Computed values

Crystal; Space group; Method; Result
trigonal EuAl₂Ge₂; P3̄m1; r2SCAN; "closest Al–Ge contact distance 2.55 Å; closest Eu–Ge contact distance 3.10 Å"
tetragonal Ca₃AgAu₄; P4/mmm; r2SCAN; "width of the hyperbolic frequency range 0.00 eV; average interband dielectric loss factor ε″ over the 800–2500 nm band 30"
tetragonal MnCoZn; I4mm; r2SCAN; "modulus of rigidity (G) 73.1 GPa; modulus of elasticity 185 GPa; Poisson's ratio 0.26; ρ 7.92 g/cm^3; hydrostatic bulk modulus 130 GPa; universal elastic anisotropy index 2.7"
orthorhombic Hf₂ZrCoIr₂Al₃; Amm2; r2SCAN; "free-carrier plasma frequency 2.41 eV; Fermi velocity v_F (rms) 2.70 ×10⁵ m/s; interconnect figure of merit ρλ 26.1 ×10⁻¹⁶ Ω m²; smallest intraband plasma frequency 1.71 eV; max. plasma freq. 3.38 eV; figure of merit ρλ along the optimal transport axis 14.7 ×10⁻¹⁶ Ω m²"
CaAu2Bi2; P21/m; r2SCAN+rVV10; "width of the hyperbolic frequency range 0.00 eV; average interband dielectric loss factor ε″ over the 800–2500 nm band 37"
tetragonal CaY₂Pd; P4/mmm; r2SCAN; theoretical VBM–CBM gap 0.00 eV
hexagonal PdO₂; P6₃mc; r2SCAN+rVV10; "ab-plane effective electron mass 0.79 m0; effective mass of electrons along the crystallographic c axis 0.97 m0"
Fr2LiLuI6; Fm-3m; r2SCAN+rVV10; average volume per atom 41.3 Å3/atom
rhombohedral BaPu(BO₃)₂; R3̄; r2SCAN; "closest B–O contact distance 1.38 Å; closest Pu–O contact distance 2.23 Å; closest Ba–O contact distance 2.76 Å"
orthorhombic CsNaZrS₃; Cmcm; r2SCAN+rVV10 shifted to the HSE06 gap; "direct absorption onset at α = 1 μm⁻¹ 2.89 eV; theoretical optical absorption onset relative to E_g 0.17 eV; direct absorption onset at α = 10 μm⁻¹ 3.16 eV; direct contribution to the absorption coefficient at 589 nm 0.00 per μm; ideal PCE at 0.5 μm absorber thickness (direct transitions only) 5.6 %"
monoclinic AgCuPtO₄; C2/m; r2SCAN; compression modulus 144 GPa
KAcTe2; P63/mmc; r2SCAN+rVV10; average volume per atom 41.1 Å3/atom
Ba7H12F2; P-6; r2SCAN shifted to the HSE06 gap; "n_∞ 1.87; optical dielectric constant 3.51; real part of the complex refractive index at 589 nm 1.93; optical birefringence (λ → ∞) 0.037; birefringence at 589 nm 0.046; Abbe coefficient 22"
Tl2PdI2Cl2; Pmm2; r2SCAN+rVV10; effective mass of electrons 0.71 m0
monoclinic Cs₃UCl₇; Cm; r2SCAN+U shifted to the HSE06 gap; "n_∞ 1.62; optical dielectric constant 2.64; real part of the complex refractive index at 589 nm 1.65; optical birefringence (λ → ∞) 0.015; birefringence at 589 nm 0.020; Abbe coefficient 35"
Y2MgCoO6; R-3; r2SCAN+U; "m* of holes parallel to the (001) plane 3.8 m0; hole effective mass along [001] 0.66 m0"
cubic Pu₂MnH₆; Fm3̄m; r2SCAN; net spin moment 1.22 μB per atom
Ruddlesden-Popper Ba2ZrO4; I4/mmm; r2SCAN; "modulus of rigidity (G) 59.4 GPa; modulus of elasticity 152 GPa; Poisson's ratio 0.28; ρ 6.02 g/cm^3; hydrostatic bulk modulus 116 GPa; universal elastic anisotropy index 0.30"
HgFePuO6; P-31c; r2SCAN+U; average volume per atom 13.3 Å3/atom
BaRhBN; P4/nmm; r2SCAN; "orbital-resolved DOS at E_F for Ba 5d (eV⁻¹ per Ba atom) 0.10; orbital-resolved DOS at E_F for Rh 4d (eV⁻¹ per Rh atom) 1.26; orbital-resolved DOS at E_F for B 2p (eV⁻¹ per B atom) 0.079; orbital-resolved DOS at E_F for N 2p (eV⁻¹ per N atom) 0.50"
triclinic C₁₀H₁₁NO₂S; P1̄; r2SCAN+rVV10; theoretical VBM–CBM gap 2.69 eV
Ba2GaSbAs; P21/m; r2SCAN+rVV10; orbital-resolved DOS at E_F for As 4p (eV⁻¹ per As atom) 0.19
monoclinic NiIr₂Zn; Cm; r2SCAN; "average Bader volume of Ni 10.6 Å3; average Bader volume of Ir 16.0 Å3; average Bader volume of Zn 10.1 Å3"
triclinic Cs₄CuGe₂O₇; P1̄; HSE06; largest sphere-integrated Cu moment magnitude 0.70 Bohr magnetons
tetragonal SrThP₂S₈; P4₂/mbc; r2SCAN+rVV10; "bulk-to-shear modulus ratio 2.01; longitudinal elastic wave velocity (v_l) 4.01 km/s; transverse speed of sound 2.19 km/s; Debye sound velocity v_D 2.44 km/s; Debye temperature 250 K; theoretical minimum κ_L 0.55 W/(m·K)"
triclinic CoRe₂O₈·4H₂O; P1̄; r2SCAN+U+rVV10; E_f -1.40 eV per atom
VRh4Zn2Ga; P4/mmm; r2SCAN; "11 component of the elastic stiffness tensor in Voigt notation 339 GPa; 12 component of the elastic stiffness tensor in Voigt notation 131 GPa; 13 component of the elastic stiffness tensor in Voigt notation 189 GPa; 33 component of the elastic stiffness tensor in Voigt notation 282 GPa; 44 component of the elastic stiffness tensor in Voigt notation 103 GPa; 66 component of the elastic stiffness tensor in Voigt notation 75.6 GPa"
Mn3Pd4Pt; Cmmm; r2SCAN; electronic DOS at the Fermi energy 0.39 per eV per atom
Rb2BaTlAs2; Pmc21; r2SCAN+rVV10; average volume per atom 34.1 Å3/atom
monoclinic Ba₃In₂Al; P2₁/c; r2SCAN; "zz component of the Al electric-field-gradient tensor in its principal axis system 1.28 ×10²¹ V/m²; (V_xx − V_yy)/V_zz at the Al site 0.53; absolute value of the nuclear quadrupole coupling constant of aluminum 4.55 MHz; highest pure quadrupole resonance frequency of aluminum 1.30 MHz"
monoclinic HfTa₆Mo₂; C2/m; r2SCAN; "ε_2^inter(0.5 eV) 104; ε_2^inter(0.75 eV) 58; ε_2^inter(1 eV) 35; ε_2^inter(1.25 eV) 28; ε_2^inter(1.5 eV) 23; ε_2^inter(2 eV) 17"
PbBi2O6; P42/mnm; r2SCAN; "real part ε_1 of the complex permittivity for 633 nm light 3.1; imaginary part of the dielectric constant at a wavelength of 633 nm 2.5"